First-principles data

r²SCAN with half a core hole predicts that an O atom (neighbours Ga at 1.81 Å (which has 4 O), Zn at 1.93 Å (4 O), Zn at 2.01 Å (4 O)) in a-Ga-Zn-O (cation ratio Ga:Zn = 2:1) (pristine, quenched model 4, 1 eV broadening, energies calibrated against the measured ZnO peak) (remark: not checked against measurements; a learned potential made the glass) has a cross section at the 1st of 2 maxima in the O K-edge NEXAFS spectrum of 1.03 Mb and an oxygen K-edge photoabsorption cross section at peak 2 of 2 of 1.13 Mb.

r²SCAN with HSE06 band edges predicts that silicon replacing arsenic (SiAs) in InAl3As4 (P-43m) (alloy with ordered site occupancies) (remark: a further charge may be stable; this method missed its lab check) has a max. stable charge state q of 0.00 e and a lowest stable charge state of -1 e.

r²SCAN+rVV10 predicts that the etch step (*Ge)(*GeH)(*Si)Si(OH) + H2O(g) + H2O(g) → (*Ge)(*Si)Si(OH)2 + *GeH2 + H2O(g) (H2O breaking the Si-Ge dimer bond, with a second H2O as the proton's relay) on Si0.5Ge0.5(100), with OH on each dimer's Si and H on its Ge, on alternate sides of the row (at the Si that starts bonded to O at 1.66, Si at 2.36, Ge at 2.40 and Ge at 2.46 Å, whose 2.46 Å bond breaks, 1.22 nm² cell) (remark: one random arrangement of the alloy) has a zero-point energy correction to the co-adsorption energy of the two reactant molecules of 0.20 eV.

r²SCAN+rVV10 gives the band of the torsion of CH3 bonded to three Mo (one mode per cell) at the reacting site before the step Me* → CH2* + H* (earlier: Me is adsorbed alone) on uncovered (110) face of molybdenum (simulation cell of 1.1 nm²) (remark: such values missed their lab check in r2SCAN+rVV10) a harmonic frequency of 462 cm-1 and a harmonic wavenumber with deuterium substituted for hydrogen of 328 cm-1.

PBEsol predicts that a free-standing 2.38 nm thick (0001) film of Co (P63/mmc) (12 atomic layers) (remark: not checked against measurements) has an excess energy with respect to bulk at 0 K of 0.137 eV per atom and an excess energy normalized by the nominal surface area at 0 K of 2.52 J/m2.

r²SCAN on r²SCAN+rVV10 geometries gives a Zn atom (in C2H5Zn; bonded to C, and to 2 O of the surface) of reacted ZnEt2 (split into C2H5Zn (on O) and C2H5 (on Al)) on bare amorphous Al2O3 (coverage 0.90 per nm²) (remark: one small patch, and a learned potential made the glass; other products may be lower) a Bader atomic charge q(Zn) in the electronic ground state of 0.98 e, an atoms-in-molecules (AIM) charge on Zn with the core vacancy present and its charge counted of 1.55 e and a gain in QTAIM electron population of the adsorbate due to the core hole (exaggerates the charge transfer) of 0.19.

RPBE on r²SCAN geometries gives platinum replacing aluminum (PtAl) in IrAl (Pm-3m) (remark: not checked against measurements; may not be converged with the cell's size) a solution energy of Pt relative to bulk Pt and bulk Al of 2.38 eV.

r²SCAN on r²SCAN+rVV10 geometries gives the reaction Si-CH3 + H2S → Si-SH + CH4 of one molecule with one Si-CH3 bond in hydrogenated amorphous silicon carbide (SiC:H) with 42% H (modelled as Si40C44H60) (at one 1.86 Å bond picked as typical, with the attacked Si bonded to 4 C, and the leaving C to 3 H and 1 Si at angles of 107°, 113° and 114° to the bond) (remark: the same calculation in r2SCAN+rVV10 missed its lab check on reaction energies; the glass is a bond-switching model) a reaction energy (relative to the gas-phase molecule and pristine glass, by-product in the gas phase, negative if exothermic) of -0.82 eV.